BaGeF6 in R-3m by DFT-r2SCAN -> incompressibility 60 GPa